Simulation summary

crystal & space group & system & observed & method & remark & result \\
\hline
In$_3$PAs$_2$ & Pm & substitutional gallium impurity at the indium site (GaIn) (site 4 of 6), 1 out of 12 & - & PBEsol+D3 & - & computed gap between the highest occupied and lowest unoccupied levels 0.000 eV \\
YBr3 & R-3 & sheet, 1 layer & - & r2SCAN+D3(BJ) & - & cleavage energy 0.2 J m⁻² \\
Ca$_3$Ni$_7$Ge$_2$ & R$\bar{3}$m & - & - & MACE-MPA-0 (machine-learned potential) & - & bulk modulus K 84 GPa \\
PbO & Fm$\bar{3}$m & - & PbO (phase not stated): band gap 2.8 eV & GGA-PBEsol & - & computed bandgap energy 0.0 eV \\
TiVSn & I4/mmm & - & - & HSE & - & electronic DOS in a window of about ±0.2 eV centered on the Fermi energy 0.489 states/eV per atom \\
Sc2RuIr & Fm-3m & (110) surface, 9.0 Å film & - & r2SCAN+SOC & - & electronic DOS in a window of about ±0.2 eV centered on the Fermi energy 0.769 states/eV per atom \\
AgCdInSe$_3$ & Cm & (010) surface plane, 8.5 Å thick layer & - & r2SCAN+SOC & doubtful: it includes the strain energy of another functional's geometry & E$_{surf}$ 0.3 J m⁻² \\
Pd5Ag3 & Fmmm & (110) surface, 11.4 Å film & - & optB88-vdW & - & electronic DOS in a window of about ±0.2 eV centered on the Fermi energy 0.835 states/eV per atom \\